{"compound": "spinel zinc gallate", "system": "start: HSE06", "method": "G₀W₀@HSE06", "minimum direct G0W0 band gap (HSE06 starting point) [eV]": 5.67, "minimum direct gap minus fundamental gap (G0W0 on HSE06) [eV]": 0.21}